a-HfO$_2$ with a surface OH coverage of 6.7 per nm², reaction O-H* + HfCl4 → O-HfCl3* + HCl at a full inhibitor layer of butylamine (bound by BuNH2 + OH* → C4H10N* + H2O; 4.2 per nm²), 1.19 nm² cell, gas at 10 Pa; transition-state theory on HSE06-D3(BJ)//r2SCAN+rVV10 (remark: not checked against measurements; from a constrained structure, not a true saddle; one patch of a glass that a learned potential made; the top may be a constrained point on the way into the layer; with estimated vibrations); log10 of the net rate per site in s⁻¹ at 150 °C, ignoring competing reactions: 3.2; log10 of the net rate per site in s⁻¹ at 250 °C, ignoring competing reactions: 2.4; log10 of the net rate per site in s⁻¹ at 350 °C, ignoring competing reactions: 1.8
SiBr3CH3 adsorbed on Si-terminated TaSi2(10-12); rev-vdW-DF2; ΔZPE of adsorption: 0.02 eV; net atoms-in-molecules (AIM) charge of the adsorbate: -0.02 e; work function change upon adsorption at one adsorbate per 1.53 nm²: -0.55 eV; upper end of the adsorbate's harmonic vibrational spectrum: 3042 cm^-1
reaction GaH$_2$(AsH$_3$)(g) → GaH(AsH$_3$)(g) + H(g); CCSD(T)//ωB97X-D3(BJ) (remark: not checked against measurements); ΔE$_{diss}$(0 K): 1.83 eV
hydroxylated monoclinic ZrO2(-111), with 4.5 bridging OH per nm², H2 adsorbed on a full inhibitor layer of (dimethylamino)trimethylsilane (bound by SiMe3(NMe2) + H* → SiC3H9* + C2H7N; 3.0 per nm²), 1.33 nm² cell; transition-state theory on ωB97M-V//r2SCAN+rVV10 (remark: r2SCAN+rVV10 missed its lab check on layers' densities and losses); base-10 logarithm of the rate constant for desorption of the intact molecule in s⁻¹ at 150 °C: 11.4; base-10 logarithm of the rate constant for desorption of the intact molecule in s⁻¹ at 250 °C: 11.3; base-10 logarithm of the rate constant for desorption of the intact molecule in s⁻¹ at 350 °C: 11.2; base-10 logarithm of the rate constant for desorption of the intact molecule in s⁻¹ at 450 °C: 11.2
the reaction cyclo[CH2CH2CH2CHCH]* → cyclo[CH2CH2CHCHCH]* + H* on Cu(111); rev-vdW-DF2 (remark: not checked against measurements); Δ$_r$E for separately adsorbed species: 0.66 eV
CHCHC adsorbed on the Rh(111) surface precovered with 7.9 × 10^14 O atoms/cm², 1.01 nm² cell; rev-vdW-DF2 (remark: the layer rearranges into a higher form than its reference, and a lower one may exist; the search may have missed a lower arrangement of the layer); net atoms-in-molecules (AIM) charge of the adsorbate: -0.32 e; work-function difference between the surface with and without the adsorbate: -0.64 eV; upper end of the adsorbate's harmonic vibrational spectrum: 3035 cm^-1
(CH$_3$)$_3$CN(ads) → CH$_3$C(CH$_2$)(CH$_3$)N(ads) + H(ads) on Mo(110) at a Cl precoverage of 7.1 nm⁻², 1.12 nm² cell; harmonic transition-state theory on optB88-vdW//rev-vdW-DF2 (remark: the same calculation in rev-vdW-DF2 missed its lab check on clean surfaces' barriers; the layer rearranges into a higher form than its reference, and a lower one may exist); decadic logarithm of the forward rate coefficient in s⁻¹ at 200 °C: 2.5; decadic logarithm of the forward rate coefficient in s⁻¹ at 300 °C: 4.3; decadic logarithm of the forward rate coefficient in s⁻¹ at 400 °C: 5.5; base-10 logarithm of the per-site reverse rate constant in s⁻¹ at 300 °C and unit coverages: 9.2
aqueous [Ti(C$_3$H$_6$NO$_2$)(OH)$_3$(H$_2$O)] complex, distorted octahedral, singlet, ligand bound by 1 amine N and 1 carboxyl O; ligand, in any protonation state: β-alaninate; ωB97M-V/SMD//B3LYP-D4 with no outer waters; energy of the highest occupied molecular orbital: -10.088 eV; lowest unoccupied MO energy (orbital may be spatially diffuse): 0.531 eV; implicit solvation energy: -193.1 kJ mol⁻¹; molecular electric dipole moment: 17.07 D
antipolar Pbca Hf$_{0.5}$Zr$_{0.5}$O$_2$ co-doped with 6.25% Y and 3.12% Ti on the cation sublattice and charge-compensated by 1.56% vacancies on the O sublattice, stress-free, one quasi-random Zr15Hf14Y2TiO63 cell; DFT-PBEsol (remark: not checked against measurements); shortest edge length of the pseudo-cubic unit cell: 5.032 angstrom; length of the middle pseudocubic axis: 5.062 angstrom; longest pseudocubic lattice parameter: 5.241 angstrom
amorphous indium gallium zinc oxide with In:Ga:Zn = 10:1:1; DFT (r2SCAN) (remark: a learned potential made the glass); population of 4-fold Zn sites as a share of all Zn: 67 %; population of 5-fold Zn sites as a share of all Zn: 33 %
sinoite (disilicon dinitride oxide), tin in an interstitial position, in the lowest form on its migration path; DFT (r2SCAN) (remark: not checked against measurements); Ω$_{rel}$ at q = 0: 15.7 Å^3
gas-phase reaction Si(CH3)3(N(C(CH3)(NCH(CH3)2))(CH(CH3)2)) → Si(CH3)3(N(C(CH3)(NH))(CH(CH3)2)) + CH3CHCH2; PBE0-D3(BJ); abs(ν$_{imag}$) at the TS: 778 cm^-1; breaking C-H bond distance at the TS: 1.777 angstrom; breaking C-N bond distance at the TS: 1.525 angstrom; nitrogen-hydrogen distance in the activated complex (bond being formed): 1.108 angstrom
diamond cubic Si [Fd-3m], interstitial W, in its lowest form at each charge; hybrid DFT (HSE06); Ω$_{rel}$ at q = 0: 2.4 Å^3; slope of the defect formation energy versus biaxial strain in the (001) plane (tensile positive) for charge state 0: -18 meV/%; ∂E$_{form}$/∂ε for [110] uniaxial loading with free lateral relaxation, tensile strain positive, charge 0: -9 meV/%
the reaction Ti(N(CH3)2)4* → Ti(CH3NCH2)(N(CH3)2)3* + H* on Si-terminated C54-TiSi2(111) precovered with 17.6 Ti per nm², 1.82 nm² cell; harmonic transition-state theory on r2SCAN+rVV10//rev-vdW-DF2 (remark: the same calculation in rev-vdW-DF2 missed its lab check on clean surfaces' barriers; the program warned about an electronic state; the barrier may be too high, as the path starts above the reactants' lowest state; may be too fast, as any rise to the separated fragments isn't counted); decadic logarithm of the forward rate coefficient in s⁻¹ at 200 °C: 9.2; decadic logarithm of the forward rate coefficient in s⁻¹ at 300 °C: 9.7; decadic logarithm of the forward rate coefficient in s⁻¹ at 400 °C: 10.0
the reaction NH3* + Cl* → NH2* + HCl* on Ir(111); rev-vdW-DF2 (remark: this method missed its lab check); transition-state energy relative to the separately adsorbed reactants: 1.89 eV
the aqueous cleavage of the Si-O bond of SiF2-O in the ring SiF2O(SiH2O) (a cluster model of strained SiO2) by acid hydrolysis with H3O⁺, 3 further explicit waters, etchant at 1 mol/L, associative path; LC-ωPBE-D3(BJ)/SMD//B3LYP-D4 (remark: this method missed its lab check; the change with temperature is unreliable; rough, as its top isn't a saddle; probably too high, as the hydronium must stay beside the bond); log10(k$_{Eyring}$/s⁻¹) per bond at 80 °C with 1 mol/L etchant: 5.8; log10(k$_{Eyring}$/s⁻¹) per bond at 160 °C with 1 mol/L etchant: 5.5
amorphous-phase Hf$_2$Si$_2$O$_5$N$_2$, reaction Hf-N + H2O → Hf-OH + H-N of one molecule with one Hf-N bond, at one 2.17 Å bond picked as typical, with the attacked Hf bonded to 3 N and 5 O, and the leaving N to 1 Si and 3 Hf at angles of 90°, 109° and 125° to the bond; PBE0-D3(BJ) on r2SCAN+rVV10 geometries (remark: barely checked against measurements; a learned potential made the glass; other bonds change too; probably about 0.2 eV too low, to judge by coupled cluster on molecules; the search is unsure in glasses with a metal; the attacked bond doesn't fully break; a higher saddle may lie on the way); energy of the transition state with respect to the separated reactants (free molecule and glass): 0.74 eV; energy barrier relative to the most stable pre-reaction complex at the bond: 1.00 eV
the gas-phase dissociative ionization e⁻ + MoPhF5 → MoF5⁺ + Ph + 2 e⁻; PBE0-D3(BJ)//ωB97X-D3(BJ) (remark: not checked against measurements); thermochemical onset at 0 K: 11.47 eV
4H-silicon carbide [P6$_3$mc, No. 186], vanadium atom occupying a carbon lattice site, 4H polytype, quasi-cubic (k) C site, neutral, 3 unpaired electrons, V relaxed off the site, like an interstitial beside a vacancy, averaged over directions; PBEsol (partly with r2SCAN force constants) + T-matrix and Boltzmann transport (remark: the same calculation in r2SCAN missed its lab check; leaves out scattering by the defect's spin or reorientation; rough, as it's largely extrapolated to long waves; from a small supercell, whose images affect the defect strongly); κ$_{lat}$(300 K) at a defect concentration of 1×10²¹ cm⁻³: 62.5 W/(m K)
the gas-phase dissociative electron attachment e⁻ + IrOBr4 → IrOBr3⁻ + Br; CCSD(T)//ωB97X-D3(BJ) (remark: not checked against measurements; some of this molecule's thresholds have a large triples correction; spin-contaminated); thermochemical onset at 0 K: -2.69 eV
α-cristobalite SiO$_2$(101) surface with 4.9 single silanol groups per nm², F atom (in CF2; bonded to C; one of 2 alike) of reacted CF2 (turned into CHF2O (with OH from the slab, on Si)), coverage 0.61 per nm²; r2SCAN ΔSCF on r2SCAN+rVV10 geometries (remark: its lab check passed, but had no case like this; other products may be lower); F 1s binding energy (referenced to the vacuum level of the adsorbate-free surface, calibrated to one measured line): 692.45 eV
aluminum nitride (AlN) [P6$_3$mc, No. 186], N primary knock-on atom (PKA), wurtzite structure, bonded to 4 Al, 192-atom cell at 0 K, kicked about 3° off [11-20], 38° from pointing at a bonded neighbour, on a line that passes 0.2 Å from the N atom 3.1 Å ahead, one trajectory after a recoil of 20.6 eV; r2SCAN molecular dynamics; primary knock-on atom (PKA) kinetic energy E$_k$ at a simulation time of 26.7 fs: 2.69 eV; primary knock-on atom (PKA) kinetic energy E$_k$ at a simulation time of 40.75 fs: 1.05 eV; primary knock-on atom (PKA) kinetic energy E$_k$ at a simulation time of 58.26 fs: 0.57 eV; primary knock-on atom (PKA) kinetic energy E$_k$ at a simulation time of 88.86 fs: 0.13 eV; primary knock-on atom (PKA) kinetic energy E$_k$ at a simulation time of 129.65 fs: 0.02 eV; primary knock-on atom (PKA) kinetic energy E$_k$ at a simulation time of 194.29 fs: 0.35 eV
hydrogenated amorphous silicon nitride (SiN:H) with 20% H (modelled as Si44N62H26), reaction Si-N + NH3 → Si-NH2 + H-N of one molecule with one Si-N bond, at one 1.75 Å bond picked as typical, with the attacked Si bonded to 4 N, and the leaving N to 3 Si at angles of 116° and 125° to the bond; r2SCAN on r2SCAN+rVV10 geometries (remark: not checked against measurements; the glass is a bond-switching model); reactant complex energy with respect to the isolated molecule and the empty glass: 0.03 eV
bare TiN(100) slab, tetrakis(dimethylamido)hafnium adsorbed, 1.16 nm² cell; transition-state theory on rev-vdW-DF2//r2SCAN+rVV10 (remark: not checked against measurements); Arrhenius activation energy for molecular desorption (250 °C): 2.41 eV; base-10 logarithm of the rate constant for desorption of the intact molecule in s⁻¹ at 150 °C: -5.1; base-10 logarithm of the rate constant for desorption of the intact molecule in s⁻¹ at 250 °C: 0.4; base-10 logarithm of the rate constant for desorption of the intact molecule in s⁻¹ at 350 °C: 4.1; base-10 logarithm of the rate constant for desorption of the intact molecule in s⁻¹ at 450 °C: 6.7